First-principles data

| compound | symmetry | system | theory | remark | result |
|---|---|---|---|---|---|
| wurtzite CdSe (P63mc) with Al on 2.78% of the Cd sites (4.9×10²⁰ cm⁻³) | - | periodic array of neutral dopants, at the undoped r2SCAN+rVV10 lattice, no spin-orbit coupling | LAK on r2SCAN geometries | not checked against measurements | Fermi level above the conduction band edge (undoped host with as many electrons in jellium) 1.017 eV |
| polar orthorhombic (Pca21) Hf0.5Zr0.5O2 with La on 3.12% of the cation sites and H on 1.56% of the anion sites | - | stress-free, one quasi-random Zr16Hf15LaO63H cell, single domain, axis 1 the long one and 3 along the polarization as counted from fluorite | DFT-PBEsol | not checked against measurements | elastic constant C11 363 GPa; elastic constant C22 376 GPa; elastic constant C33 365 GPa; elastic constant C23 127 GPa; elastic constant C13 113 GPa; elastic constant C12 146 GPa |
| a free-standing (100) film of 6 cation layers cut from non-polar orthorhombic (Pbcn) ZrO2 | - | indexed on a 5.0 × 5.6 × 5.2 Å cell, with 1 × (O replaced by 2 F) on each face per 29 Å² cell | LDA on r2SCAN+rVV10 geometries | not checked against measurements | energy of the crystal that it was cut from relative to the bulk monoclinic (P21/c) phase 198.1 meV per cation |
| intermediate of the gas-phase ligand exchange Ni(CH2CHCH2)Cp + BCl3 → NiCpCl + BCl2CH2CHCH2 | - | singlet, with both the reactant and the product bonds | r2SCAN-D4//ωB97X-D3(BJ) | not checked against measurements | enthalpy at 298 K relative to the separated reactants -59.2 kJ/mol |
| diamond-cubic Ge | Fd-3m | As on Ge's site next to C on Ge's site, net spin 0 μB at charge +1 and 1 μB at charge 0 | DFT-r2SCAN | the pair isn't bound at some charges | mass-weighted displacement ΔQ between the charge states (+1/0) 5.29 amu^½ Å; largest displacement of an atom between the charge states (+1/0) 0.58 Å |
| O$_{3}$* on PF$_{3}$-precovered Ir(111), 2.9 PF$_{3}$ nm⁻² | - | cell cross-section 1.03 nm^2 | optB88-vdW//rev-vdW-DF2 | the same calculation in rev-vdW-DF2 missed its lab check on clean surfaces; a stray imaginary mode, so a lower structure may lie near; an adsorbed state may be short-lived; it may split as it lands | adsorption energy (negative if bound) -2.78 eV; change in adsorption energy from the clean surface (positive if weaker) -0.05 eV |
| RuAl(110) with 6.0 Cl per nm² on its terrace | - | etch step *RuCl + *Cl → RuCl2(g) (the Ru is an adatom, and takes Cl from the terrace), 1.00 nm^2 surface supercell | r2SCAN+rVV10 | not checked against measurements; its electronic state is in doubt; r2SCAN+rVV10's magnetism here may be an artefact; the open-shell product is less sure | overall barrier (largest rise from any state to a later one, desorption included) 4.33 eV |
| rhodium silicide | Pnma, #62 | vacancy-assisted Pd migration, Rh sublattice, paired with V_Rh, lattice parameters b < a < c | optB86b-vdW on r2SCAN geometries | not checked against measurements | solute-vacancy binding energy (positive if they attract) 0.15 eV |
| pristine Mo(110) slab | - | band of the antisymmetric C-H stretch of CH2 bonded to C and three Mo (one mode per cell) at the reacting site before the step Et* + H* → C2H6 (earlier: C2H6 dissociates at a bond to H), supercell cross-section 1.1 nm² | DFT-PBEsol | such values missed their lab check in r2SCAN+rVV10 | harmonic wavenumber 2541 cm-1 |
| boron arsenide | F-43m, #216 | lithium interstitial at the As-core 30-degree Shockley partial, Burgers vector 1/6⟨112⟩, line along ⟨110⟩, glide plane (111), core structure: glide set, with its core atoms paired along the line, one defect per 13.5 Å of line | HSE06 on r2SCAN geometries | not checked against measurements; includes the potential of a charged line, which depends on the cell | transition level above the bulk valence band (+1/-1, at the core) 0.53 eV |
| pristine (100) facet of Cu | - | ordered monolayer of the alcohol C18H38O (R-OH → RO* + ½ H2, R = octadecyl) | rev-vdW-DF2 | not checked against measurements; a small difference, which magnifies errors | reaction energy per added molecule (on going from 3.94 to 4.51 per nm², negative if favourable) -2.1 eV; reaction energy per added molecule (on going from 4.51 to 5.26 per nm², negative if favourable) -1.7 eV |
| HZO | Pc, #7 | (v$_\text{O}$ + Ga$_\text{Hf}$) complex, O position, neighbour shell 2 Hf + 1 Zr averaging 2.11 Å, spin moment 0 μB at q = -1, 1 μB at q = -2 | DD-r2SCAN | such barriers missed their lab check, and real ones can be far lower | classical capture barrier from the configuration-coordinate curves (electron capture at charge -1) 0.00 eV; Marcus capture barrier (electron capture at charge -1) 0.00 eV |
| bare (110)-oriented InAs substrate | - | etch step *InCl + HCl(g) → *InCl-Cl + H (on 1 As), where Cl is shared with In (HCl splitting its H-Cl bond; once the site has reacted with 1 HCl), supercell cross-section 1.57 nm² | r2SCAN+rVV10 | - | length of the new In-Cl bond in the product 2.56 Å |
| amorphous multicomponent oxide with In, Ga and Zn cations in a mole ratio of 2:3:1 | - | Ga atom (bonded to 4 O at 1.81 to 1.89 Å) (the highest in coupling of 3 such), non-defective cell, melt-quench realization 4 | LAK on r2SCAN geometries | such values missed their lab check; a learned potential made the glass | quadrupole coupling C_Q of ⁷¹Ga -13.1 MHz |
| β-gallia | - | (v$_\text{Ga}$ + S$_\text{O}$) complex, Ga site with 4 O neighbours at a mean 1.84 Å and O site with 3 Ga neighbours at a mean 1.91 Å, magnetic moment 1 μ_B at q = -2 and 0 μ_B at q = -3 | DD-r2SCAN + one-dimensional multiphonon theory with HSE06 coupling | one charge is never the lowest (negative U); such values missed their lab check badly, and real capture can be far faster | direct multiphonon capture cross-section at 300 K (electron capture at charge -2) 8.1e-21 cm² |
| elementary step AlF* → Al* + F* on the Al-terminated (100) surface of NiAl | - | - | RPBE//rev-vdW-DF2 | this method puts whole depositions too far uphill | reaction energy (each species adsorbed separately) -0.13 eV |
| clean β-Si$_{3}$N$_{4}$(10-10) slab | - | Ga atom (in a molecule with no bond to the surface; bonded to 2 C) of intact adsorbed GaMe3, surface coverage 0.76 nm⁻² | PBEsol ΔSCF on r2SCAN+rVV10 geometries | its lab check passed, but had no case like this; partly dissociated, with a bond stretched by over 18%; its calibration, in a metal, may not carry over; at best metastable, as a reacted form is lower; less sure, as electrons probably drifted into a level that the hole pulls down; a charge-transfer final state, so the main line may lie higher | core-level Ga 2p3/2 binding energy (from the vacuum level of the adsorbate-free surface, calibrated to one measured line) 1125.22 eV |
| hexagonal lanthanum(III) oxide | P-3m1, #164 | Cu$_\text{La}$ defect, charge +2, spin 1, about C1 symmetry, nucleus: Cu with 4 O at 1.84 to 1.88 Å and 2 La at 3.21 to 3.22 Å, part of the defect, 3.66 Å from the atom with the most spin | DFT-HSE06 | transition-metal guests' couplings missed their lab check; a lower, rearranged state exists | isotropic ⁶³Cu hyperfine coupling a -0.64 MHz; axial ⁶³Cu hyperfine coupling b (A∥ = a + 2b) 0.77 MHz |
| hydrogenated amorphous silicon carbide (SiC:H) with 42% H (modelled as Si40C44H60) | - | reaction Si-CH3 + CH3OH → Si-OCH3 + CH4 of one molecule with one Si-CH3 bond, at one 1.87 Å bond picked for a low transition state, with the attacked Si bonded to 1 H and 3 C, and the leaving C to 3 H and 1 Si at angles of 107°, 112° and 114° to the bond | transition-state theory on r2SCAN+rVV10 | not checked against measurements; the glass is a bond-switching model; no tunnelling or back reaction | log10 of the prefactor in s⁻¹ (including the zero-point term, 25 °C) 14.7; log10 of the rate constant in s⁻¹ (once the molecule is beside the bond, 400 °C) 0.2; log10 of the rate per bond in s⁻¹ (in equilibrium with the gas at 1 bar, 400 °C) -8.2; log10 of the prefactor in s⁻¹ (including the zero-point term, 400 °C) 13.5; log10 of the rate constant in s⁻¹ (once the molecule is beside the bond, 900 °C) 5.5; log10 of the rate per bond in s⁻¹ (in equilibrium with the gas at 1 bar, 900 °C) -2.8 |
| cubic gallium(III) arsenide | - | (O$_\text{As}$ + O$_\text{As}$) complex, charge +2, C2v symmetry, local vibrational mode: the 3rd highest of 6, shared by the defect's O and O | DFT-r2SCAN | - | isotope shift of the harmonic wavenumber (¹⁸O in place of ¹⁶O at both of the defect's O) -20.9 cm-1 |
| amorphous multicomponent oxide with In, Ga and Zn cations in a mole ratio of 1:1:2 | - | O atom (bonded to 1 In, 1 Ga and 2 Zn; 2.91 Å from the defect) at an O vacancy holding one H (charge +1; as H on metal; the missing O was bonded to 2 Ga and 1 Zn; nearest metals Ga at 1.7 Å, Zn at 2.1 Å, Ga at 2.4 Å, Zn at 3.5 Å and Zn at 3.6 Å) | HSE06 on r2SCAN geometries | such values missed their lab check; a learned potential made the glass | quadrupole coupling C_Q of ¹⁷O 3.47 MHz |
| zinc(II) oxide | P6$_{3}$mc, #186 | substitutional N on the O site at a perfect basal ⟨a⟩ screw dislocation, Burgers vector 1/3⟨11-20⟩, line along ⟨11-20⟩, core structure: shuffle set, in the middle of a six-membered ring, one defect per 12.9 Å of line | HSE06 on r2SCAN geometries | the same calculation in r2SCAN missed its lab check in Si | binding energy to the dislocation (positive if they attract, charge 0) 0.62 eV; binding energy to the dislocation (positive if they attract, charge -1) 0.16 eV |
| ditantalum silicide | I4/mcm, #140 | unsupported 1.03-nm-thick nanosheet with (100) faces, made, 10 atomic planes thick, silicon outermost on each side | DFT-r2SCAN | - | relaxed interlayer spacing (layers 1 and 2 from the top) 1.050 Å; relaxed interlayer spacing (layers 2 and 3 from the top) 0.998 Å; relaxed interlayer spacing (layers 3 and 4 from the top) 1.037 Å |
| tetragonal HfO$_{2}$:Sc,P (P42/nmc, 3.12% Sc and 3.12% P relative to all cations) | - | no applied stress, one SQS realization with cell contents Hf$_{30}$ScPO$_{64}$ | HSE06 on r2SCAN+rVV10 geometries | not checked against measurements | calculated band gap (counting any defect levels) 6.27 eV |